Compound & Space group & Case & Method & Result \\
\hline
orthorhombic gadolinium europium oxide Gd$_{2}$EuO$_{3}$ & Imm2, #44 & - & HSE03 & calculated E$_{gap}$ 0.00 eV \\
rhombohedral gallium aluminum nitride Ga$_{2}$AlN$_{3}$ & R3, #146 & +2.4% biaxial strain in the (0001) plane & GGA-PBE & ε$_{zz}$ (z normal to the (0001) plane) -1.121 % \\
trigonal indium aluminum arsenide InAl$_{5}$As$_{6}$ & P3m1, #156 & - & DFT-LDA & calculated E$_{gap}$ 0.88 eV \\
cubic RbCsTeI$_{6}$ & F-43m, #216 & - & PET-OMat-S (machine-learned potential) & Voigt–Reuss–Hill shear modulus 4.44 GPa; aggregate Young's modulus Y (VRH) 11.04 GPa; C$_{11}$ 11.82 GPa; C$_{12}$ 4.82 GPa; C$_{44}$ 5.21 GPa \\